Simulation summary

[LDA (VWN)] ZnNi3O4 (Pm-3m) (remark: not the ground state; doubtful: it includes the strain energy of another functional's geometry): excess enthalpy over a mechanical mixture of Fm-3m NiO and Fm-3m ZnO = 14.34 meV atom⁻¹